Computed values

tetragonal PbTh3Si4O16 [P-4m2]
functional: r²SCAN+rVV10
crystallographic density D_x: 6.74 g/cm³
E_hull (compound itself excluded from the hull): 57 meV/atom
atomization energy per atom: 6.83 eV atom⁻¹

hexagonal TmNi4B [P6/mmm]
functional: DFT (r2SCAN)
crystallographic density D_x: 9.66 g/cm³
E_hull (compound itself excluded from the hull): -21 meV/atom
density of states at the Fermi energy: 0.37 per eV per atom